Simulation summary

Calculations on a (0 1 0)-oriented surface of orthorhombic CSeTa2 (Imm2, orthorhombic) (film thickness 6.4 Å) with PET-OMat-S (machine-learned potential) yield an E_surf of 1.18 J m-2.

Calculations on a (0 1 0)-oriented surface of orthorhombic BaCsI3 (Pnma, orthorhombic) (film thickness 10.5 Å) with MACE-MPA-0 (machine-learned potential) yield an E_surf of 0.17 J m-2.